{"formula": "S2Zr5", "sg": "C2/c", "case": "(201) surface plane", "xc": "r2SCAN meta-GGA", "surface energy per unit area [J/m²]": 1.6}